## V3Mn (Fm-3m)
BLYP results
density of states N(E) averaged over approximately EF ± 0.2 eV: 0.999 states/eV per atom
mean Fermi speed: 4.267 10⁵ m/s

## TiSc5As6 (No. 12), (010) surface, 17.0 Å thick film
r2SCAN+SOC results
density of states N(E) averaged over approximately EF ± 0.2 eV: 0.255 states/eV per atom

## Ge9C (No. 44), (100) surface, 5.8 Å thick film
vdW-DF2 results
density of states N(E) averaged over approximately EF ± 0.2 eV: 0.369 states/eV per atom

## Ta2Mn (I4/mmm), (001) surface, 4.8 Å film
r2SCAN+rVV10 results
density of states N(E) averaged over approximately EF ± 0.2 eV: 1.021 states/eV per atom
spin polarisation in the vicinity of the Fermi level: 18.81 %
max. atomic spin moment ms: 0.858 Bohr magnetons

## PdSc6Si2 (No. 189), (10-10) surface, 6.3 Å thick film
r2SCAN+SOC results
density of states N(E) averaged over approximately EF ± 0.2 eV: 1.001 states/eV per atom

## Ti3VC3N (No. 160)
HISS results
density of states N(E) averaged over approximately EF ± 0.2 eV: 0.218 states/eV per atom

## MgLa2Cu2 (P4/mbm)
GGA-PBEsol results
density of states N(E) averaged over approximately EF ± 0.2 eV: 0.931 states/eV per atom

## CuCo4 (No. 166), (0001) surface, 10.1 Å thick film
r²SCAN results
density of states N(E) averaged over approximately EF ± 0.2 eV: 0.498 states/eV per atom
spin polarisation in the vicinity of the Fermi level: -45.78 %
max. atomic spin moment ms: 1.841 Bohr magnetons